* BrI<sub>12</sub>LiNi<sub>6</sub> (space group R-3): r2SCAN+rVV10 E<sub>f</sub> -0.4 eV atom⁻¹
* C<sub>9</sub>Sn<sub>2</sub>Ti<sub>10</sub> (space group R-3m): r2SCAN E<sub>f</sub> -0.9 eV atom⁻¹
* Cu<sub>2</sub>HfNi<sub>3</sub> (space group R3m): r2SCAN E<sub>f</sub> -0.3 eV atom⁻¹
* Ba2Ta2O7 (space group Fd-3m): r2SCAN E<sub>f</sub> -3.1 eV atom⁻¹
* BaGe<sub>2</sub>Se<sub>5</sub> (space group Fd-3m): r2SCAN+rVV10 E<sub>f</sub> -0.9 eV atom⁻¹
* SbSc<sub>3</sub>Te (space group P4/nmm): r2SCAN E<sub>f</sub> -1.1 eV atom⁻¹
* Al<sub>4</sub>BaIn<sub>2</sub>Se<sub>8</sub> (space group P422): r2SCAN+rVV10 E<sub>f</sub> -1.1 eV atom⁻¹
* Ca<sub>4</sub>S<sub>2</sub>Si (space group Cmcm): r2SCAN E<sub>f</sub> -1.5 eV atom⁻¹
* zinc tin phosphide (space group R-3m): r2SCAN+rVV10 E<sub>f</sub> -0.1 eV atom⁻¹; vs measured: ZnSnP2 (I-42d): formation enthalpy = -86.6 kJ/mol
* Mo<sub>2</sub>O<sub>35</sub>V<sub>2</sub>W<sub>8</sub> (space group C2): r2SCAN+rVV10 E<sub>f</sub> -2.3 eV atom⁻¹
* Mg2Pd6B (space group Fm-3m): r2SCAN E<sub>f</sub> -0.6 eV atom⁻¹
* GeSeS (space group P42/nmc): r2SCAN+D4 E<sub>f</sub> -0.3 eV atom⁻¹
* KO<sub>7</sub>Si<sub>2</sub>Ta (space group P4/mbm): r2SCAN E<sub>f</sub> -3.0 eV atom⁻¹
* GeOs<sub>2</sub>V (space group Fm-3m): r2SCAN+rVV10 E<sub>f</sub> -0.1 eV atom⁻¹
* TeSe (space group P1): r2SCAN+rVV10 E<sub>f</sub> 0.0 eV atom⁻¹
* MoSTa (space group P4/nmm): r2SCAN+rVV10 E<sub>f</sub> -0.6 eV atom⁻¹
* Ga<sub>2</sub>SSe<sub>2</sub> (space group R3m): r2SCAN+rVV10 E<sub>f</sub> -0.6 eV atom⁻¹
* Br<sub>3</sub>Cd<sub>2</sub>Li<sub>3</sub>MgTe<sub>3</sub> (space group Pmn2<sub>1</sub>): r2SCAN E<sub>f</sub> -1.2 eV atom⁻¹
* Ag<sub>20</sub>Bi<sub>3</sub>F<sub>32</sub>Pd (space group I-42m): r2SCAN E<sub>f</sub> -1.5 eV atom⁻¹
* Al<sub>2</sub>As<sub>2</sub>Ir<sub>3</sub>NiPdRbZr<sub>2</sub> (space group P3m1): r2SCAN E<sub>f</sub> -0.9 eV atom⁻¹
* GaNa<sub>3</sub>O<sub>5</sub>Si (space group Pna2<sub>1</sub>): r2SCAN E<sub>f</sub> -2.3 eV atom⁻¹
* BeN<sub>2</sub>Zr (space group Cm): r2SCAN E<sub>f</sub> -1.4 eV atom⁻¹
* Al<sub>4</sub>BaNiSi<sub>2</sub> (space group R-3m): r2SCAN E<sub>f</sub> -0.4 eV atom⁻¹
* Mg2Ti4N3 (space group R-3m): r2SCAN E<sub>f</sub> -1.3 eV atom⁻¹